Computed values

rSCAN predicts that PdCu2Al in F-43m (remark: doubtful: it includes the strain energy of another functional's geometry) has an E_form of -0.39 eV per atom.
HSE gives Tl3InP2Sb2 in C2 an E_form of 0.04 eV per atom.
GGA-PBEsol predicts that SrMgZn2 in Amm2 has an E_form of -0.11 eV per atom.
vdW-DF2 predicts that Hf2PtPd in #38 has an E_form of -0.88 eV per atom.
LAK predicts that Ta2W2Ag in #139 (remark: doubtful: it relaxed to a cell whose proportions differ from the given one's by over 8%) has an E_form of 0.30 eV per atom.
HSE gives TaNb3BiN3 in #8 an E_form of -0.55 eV per atom.
GGA-PBEsol gives Zr3CuAu5Al3 in Imm2 an E_form of -0.55 eV per atom.
r²SCAN predicts that Ca3ZnN2O in #123 has an E_form of -1.55 eV per atom.